r²SCAN+rVV10 predicts that Fe-substituted wurtzite GaN (4.17% cation-site substitution) (no applied stress, one SQS realization with cell contents Ga46Fe2N48) has a mean Bader charge of Ga of 1.67 e, a mean Bader charge of Fe of 1.54 e and a mean Bader charge of N of -1.66 e.

r²SCAN+rVV10 predicts that polar orthorhombic (Pca21) ZrO2 with Ga on 6.25% of the cation sites and compensating vacancies on 1.56% of the O sites (epitaxially strained to the (001) plane of the polar phase at +1% biaxial strain, in its own lowest-energy orientation, single Zr30Ga2O63 SQS) has a mean Bader charge of Ga of 2.00 e, a mean Bader charge of Zr of 2.69 e and a mean Bader charge of O of -1.34 e.

r²SCAN+rVV10 predicts that wurtzite GaN with Zn on 37.5% of the cation sites and W on 12.5% of the cation sites (stress-free, one quasi-random Ga24Zn18W6N48 cell) has a mean Bader charge of Ga of 1.66 e, a mean Bader charge of Zn of 1.12 e, a mean Bader charge of W of 2.44 e and a mean Bader charge of N of -1.55 e.

r²SCAN+rVV10 gives layered hexagonal (held flat) GaN with Zn on 8.33% of the cation sites and Hf on 8.33% of the cation sites (clamped to the wurtzite phase's (0001) plane at -2% biaxial strain, one quasi-random Ga40Zn4Hf4N48 cell) a mean Bader charge of Ga of 1.68 e, a mean Bader charge of Zn of 1.10 e, a mean Bader charge of Hf of 2.36 e and a mean Bader charge of N of -1.69 e.

r²SCAN+rVV10 predicts that zinc blende GaN with Be on 25% of the cation sites and Ge on 25% of the cation sites (stress-free, one quasi-random Ga24Be12Ge12N48 cell) has a mean Bader charge of Ga of 1.65 e, a mean Bader charge of Ge of 2.06 e, a mean Bader charge of Be of 1.73 e and a mean Bader charge of N of -1.77 e.

r²SCAN+rVV10 predicts that rs-GaN with 37.5 cation% Mg and 12.5 cation% W (no applied stress, one SQS realization with cell contents Ga24Mg18W6N48) has a mean Bader charge of Ga of 1.71 e, a mean Bader charge of Mg of 1.72 e, a mean Bader charge of W of 2.59 e and a mean Bader charge of N of -1.82 e.

r²SCAN+rVV10 predicts that lithium and tantalum co-doped GaN, hexagonal BN-like polymorph with planarity enforced, 16.7% and 16.7% of cation sites respectively (no applied stress, one SQS realization with cell contents Ga32Li8Ta8N48) has a mean Bader charge of Ga of 1.69 e, a mean Bader charge of Li of 0.88 e, a mean Bader charge of Ta of 2.54 e and a mean Bader charge of N of -1.69 e.

r²SCAN+rVV10 gives strontium and hafnium co-doped GaN, hexagonal BN-like polymorph with planarity enforced, 8.33% and 8.33% of cation sites respectively (no applied stress, one SQS realization with cell contents Ga40Sr4Hf4N48) a mean Bader charge of Ga of 1.66 e, a mean Bader charge of Sr of 1.41 e, a mean Bader charge of Hf of 2.39 e and a mean Bader charge of N of -1.70 e.

r²SCAN+rVV10 predicts that rock salt GaN with Zn on 8.33% of the cation sites and Sn on 8.33% of the cation sites (stress-free, one quasi-random Ga40Zn4Sn4N48 cell) has a mean Bader charge of Ga of 1.75 e, a mean Bader charge of Sn of 2.25 e, a mean Bader charge of Zn of 1.22 e and a mean Bader charge of N of -1.75 e.